Simulation summary

Cu4RbS3 in P4/mmm; PBE; density of electronic states g(E) within roughly 0.2 eV on either side of the Fermi level 0.517 states/eV per atom
AgTaO3 (silver tantalate) in R-3c; PBEsol; enthalpy of formation -2.05 eV/atom